Calculated properties

At the DFT-r2SCAN level, a neutral native sulfur interstitial (S_i) in monoclinic Pb4SnS4Se in Cm (30 atoms per supercell) shows a largest shift of a host atom of 1.020 Å. According to DFT-PBEsol, cubic MnAuCuAl in F-43m (remark: without LO-TO splitting) has a highest zone-center phonon of 252 cm-1.